Computed values

When PtMg₂ (space group #225) is calculated with PBE, the lattice parameter a is 6.278 Å.

We ran PET-OMat-S (machine-learned potential) on HFeSe₂ (space group #58) and found that its bulk elastic modulus is 108 GPa.

We ran PBEsol on the (110) surface of zinc-blende GaAs (space group F-43m) (6.0 Å film) and found that its nearest-neighbor distance averaged over all atoms is 2.457 Å, its slab thickness between the outermost nuclei is 4.502 Å and its minimum nearest-neighbour distance is 2.444 Å.

When YAl₅N₆ (space group #10) is calculated with PET-MAD-S 1.6+D3(BJ) (machine-learned potential), the formation energy is -1.47 eV/atom.